First-principles data

r2SCAN meta-GGA predicts that vacancy-mediated Ta diffusion in molybdenum monocarbide (No. 187) (occupying the Mo lattice site, associated with a missing Mo atom) has a Bader charge of Ta in the lowest-energy configuration of 1.89 e, a magnetic moment of the tantalum atom in the minimum-energy configuration of 0 Bohr magnetons, a ground-state relaxation volume of 0.0 Å³, a shortest Ta–C interatomic distance in the most stable configuration of 2.19 Å and a shortest Ta–Mo interatomic distance in the most stable configuration of 2.82 Å.
r2SCAN on r2SCAN+rVV10 geometries gives a surface Ta atom (bonded to 10 Ta, and to Cl and Hf of the adsorbate; level with the adsorbate-free surface's top heavy atom; one of 2 alike) beside the adsorbed product of the step HfCl4 → HfCl3* + Cl* on pristine Ta(110) (surface concentration Γ = 0.81 nm⁻²) (remark: the product may have lower forms) an atoms-in-molecules (AIM) charge on Ta in the ground state of -0.02 e and a net Bader charge of the core-ionized tantalum atom, core-hole charge included of -0.77 e.
r2SCAN meta-GGA gives migration of the Ta interstitial in titanium disilicide (No. 63) (cell edges ordered a < c < b) a Bader charge of Ta in the lowest-energy configuration of 1.00 e, a magnetic moment of the tantalum atom in the minimum-energy configuration of 0 Bohr magnetons, a ground-state relaxation volume of 32.5 Å³, a shortest Ta–Si interatomic distance in the most stable configuration of 2.57 Å and a shortest Ta–Ti interatomic distance in the most stable configuration of 2.82 Å.
r2SCAN on r2SCAN+rVV10 geometries gives a surface Ta atom (bonded to 3 N, and to Cl of the adsorbate; level with the adsorbate-free surface's top heavy atom; one of 5 alike) beside reacted HfCl4 (split into Cl2Hf (on Ta) and 2 × Cl (on Ta)) on bare θ-TaN(0001), ending in Ta (surface concentration Γ = 1.12 nm⁻²) (remark: the surface is metastable, as it has a lower form; other products may be lower) an atoms-in-molecules (AIM) charge on Ta in the ground state of 0.94 e, a net Bader charge of the core-ionized tantalum atom, core-hole charge included of 0.30 e and an initial-state ΔBE(Ta 4f7/2) range across like atoms (max − min) of 0.20 eV.
r2SCAN meta-GGA gives Ta on W's site in amorphous Ni55W45 (mean over sites) (remark: a learned potential made the glass) a net Bader charge of Ta of 1.03 e, a Bader volume of Ta of 14.1 Å³, a magnetic moment of Ta of 0 Bohr magnetons and a minimum interatomic distance to Ta of 2.52 Å.
r2SCAN on r2SCAN+rVV10 geometries gives a Ta atom (bonded to 5 I, and to O of the surface) of intact adsorbed TaI5 on α-cristobalite SiO2(101) with 4.9 Q³ silanols/nm² (surface concentration Γ = 0.61 nm⁻²) an atoms-in-molecules (AIM) charge on Ta in the ground state of 1.98 e, a net Bader charge of the core-ionized tantalum atom, core-hole charge included of 1.49 e and a Bader electrons gained by the adsorbate upon core-hole creation (overestimates the charge transfer) of 0.13.
r2SCAN meta-GGA predicts that Ta migration by the vacancy mechanism in RuTi (Pm-3m) (on Ti's site, paired with a vacancy of Ti) has a Bader charge of Ta in the lowest-energy configuration of 1.21 e, a magnetic moment of the tantalum atom in the minimum-energy configuration of 0 Bohr magnetons, a ground-state relaxation volume of -3.7 Å³, a shortest Ta–Ru interatomic distance in the most stable configuration of 2.62 Å and a shortest Ta–Ti interatomic distance in the most stable configuration of 3.08 Å.
r2SCAN meta-GGA predicts that Ta_Si in dinickel silicide (No. 62) has a Ta Bader charge of 1.33 e, a local magnetic moment on Ta of 0 Bohr magnetons, a defect relaxation volume of 7.7 Å³, a nearest Ta–Ni separation of 2.42 Å and a nearest Ta–Si separation of 2.98 Å.
r2SCAN meta-GGA predicts that the H_i-Ta_W complex in 2H-tungsten diselenide (2H polytype, at the measured lattice, charge 0, atom: Ta with 1 H at 1.98 Å, 6 Se at 2.55 to 2.59 Å and 2 W at 3.27 Å, part of the defect) has a QTAIM atomic charge of Ta in the ground state of 1.57 e.
r2SCAN meta-GGA gives cleavage through a sheet of Ta on Ir sites in the (111) plane of Ir (Fm-3m) (3.91 Ta per nm² or 1 per 4 primitive cells of the plane, neutral cell, cut between atomic planes 2.22 Å apart, with Ta in the crystal before cleaving) a Ta Bader charge of 1.74 e, a nearest Ta–Ir separation of 2.718 Å and an expansion perpendicular to the sheet of 0.08 Å.
r2SCAN meta-GGA gives Sc on Zr's site next to Ta on Zr's site in monoclinic ZrO2 (P21/c) (charge 0, atom: Ta with 7 O at 1.94 to 2.24 Å, part of the defect) a QTAIM atomic charge of Ta in the ground state of 2.93 e.
r2SCAN on r2SCAN+rVV10 geometries predicts that a Ta atom (in Cl4Ta; bonded to 4 Cl, and to 2 O of the surface) of reacted TaCl5 (split into Cl4Ta (on O and Zn) and Cl (on Zn)) on hydroxyl-covered wurtzite-type ZnO(0001) bearing 5.6 bridge-bonded OH groups per square nanometer (surface concentration Γ = 0.92 nm⁻²) (remark: the slab has an unscreened polarization field; other products may be lower; less sure, as electrons probably drifted into a level that the hole pulls down) has a net Bader charge of the core-ionized tantalum atom, core-hole charge included of 2.44 e and a Bader electrons gained by the adsorbate upon core-hole creation (overestimates the charge transfer) of 0.53.